First-principles data

An ultrathin sheet of Bi₂Te₃ was studied in PBEsol, where its mean 2D Young's modulus equals 50.54 N/m.
An ultrathin sheet of GaS was studied in MACE-MPA-0+D3(BJ) (machine-learned potential), where its mean 2D Young's modulus equals 85.34 N/m.
Within PBE, an ultrathin sheet of GeSb₂S₄ is found to have a mean 2D Young's modulus of 81.79 N/m.
Within PBE, an ultrathin sheet of PbSnAs₂ is found to have a mean 2D Young's modulus of 48.00 N/m.
A sheet of C was studied in r²SCAN, where its mean 2D Young's modulus equals 363.7 N/m.
Within LDA, an ultrathin sheet of MoSe₂ is found to have a mean 2D Young's modulus of 118.4 N/m.
An ultrathin sheet of GeSe was studied in PBE, where its mean 2D Young's modulus equals 30.23 N/m.
Within PBE, an ultrathin sheet of BiSbTe₃ is found to have a mean 2D Young's modulus of 51.81 N/m.
Within PET-OMat-S (machine-learned potential), an ultrathin sheet of NbS₂ is found to have a mean 2D Young's modulus of 71.72 N/m.
Within LDA, a sheet of InGaTe2 is found to have a mean 2D Young's modulus of 52.86 N/m.
Within PBE+D3, a sheet of Sb is found to have a mean 2D Young's modulus of 31.42 N/m.
An ultrathin sheet of As was studied in PET-OMat-S (machine-learned potential), where its mean 2D Young's modulus equals 46.17 N/m.
An ultrathin sheet of BiSbS₃ was studied in PET-OMAD-S (machine-learned potential), where its mean 2D Young's modulus equals 54.35 N/m.
An ultrathin sheet of BAs was studied in PET-OMAD-S+D3(BJ) (machine-learned potential), where its mean 2D Young's modulus equals 112.4 N/m.
A sheet of ZrSSe was studied in rev-vdW-DF2, where its mean 2D Young's modulus equals 70.86 N/m.
An ultrathin sheet of ordered In₀.₅Ga₀.₅Se was studied in PBEsol, where its mean 2D Young's modulus equals 55.39 N/m.